DFT results

Calculations on trigonal HfTaN (P3m1, #156) with DFT (PBEsol) yield a shear modulus of 130 GPa and a Young's modulus of elasticity of 331 GPa.
Calculations on orthorhombic MnCoSi4 (Cmce, #64) with r2SCAN meta-GGA yield a shear modulus of 139 GPa and a Young's modulus of elasticity of 335 GPa.
Calculations on orthorhombic LiNdTe5Se (Pmmn, #59) with vdW-DF3-opt2 yield an average volume per atom of 29.3 Å³ per atom.
Calculations on triclinic Na4MgFe3(PO4)4 (P-1, #2) with r2SCAN+U yield a shear modulus of 48 GPa and a Young's modulus of elasticity of 124 GPa.